Calculated properties

We ran r²SCAN with a full core hole on the O atom (of those within 4 Å) whose 1s level changes most at an O vacancy (charge +2) in amorphous InGaZnO$_4$ (a-InGaZnO$_4$) (remark: such values missed their lab check; a learned potential made the glass; some sites include a lasting rearrangement of the glass) and found that its average defect-induced shift in the spectral centroid of the O K edge, same atom with and without the defect, for the 3 absorbing sites bonded to 3 In is 0.04 eV, its shift of the intensity-weighted mean energy of the oxygen K-edge absorption from the same atom's defect-free value, averaged across the 7 sites where the absorber is bound to 1 In and 2 Ga is -0.13 eV and its shift of the O K-edge absorption centroid relative to the same atom without the defect, mean over the 8 sites bonded to 1 In, 1 Ga and 1 Zn is 0.03 eV. We ran r²SCAN with a full core hole on a hydroxyl's O at interstitial H (charge +1) in amorphous In-Ga-Zn-O (In:Ga:Zn = 4:1:1) (remark: such values missed their lab check; a learned potential made the glass; some sites aren't minima in HSE06; some sites include a lasting rearrangement of the glass) and found that its shift of the intensity-weighted mean energy of the oxygen K-edge absorption from the same atom's defect-free value, averaged across the 6 sites where the absorber is bound to 2 In and 1 Zn is 0.99 eV and its average defect-induced shift in the spectral centroid of the O K edge, same atom with and without the defect, for the 11 absorbing sites bonded to 3 In is 0.99 eV.